Computed values

Task: estimate the HSE06 result for F_O-Y_Zr in monoclinic ZrO₂ (charge -1, spin 1/2, on the O site with 3 Zr at a mean 2.09 Å, about C1 symmetry, nucleus: Zr with 7 O at 2.08 to 2.26 Å, 3.24 Å from the atom with the most spin) (remark: hardly checked against measurements for such a metal; much of the isotropic part may be the PAW potential's error; the isotropic part is numerically unsure by about 3 MHz; the orbital term is left out, and may be large; the isotropic part lacks core polarization).
Answer: A(⁹¹Zr) principal value (smallest in magnitude) 17.7 MHz, ⁹¹Zr principal hyperfine coupling constant of intermediate magnitude 35.3 MHz and ⁹¹Zr principal hyperfine coupling constant of largest magnitude 39.7 MHz